Computed values

CaMgZn₁₇ (R3m, #160); r2SCAN; magnitude of the Mg quadrupole coupling constant 1.38 MHz; highest Mg NQR frequency 0.414 MHz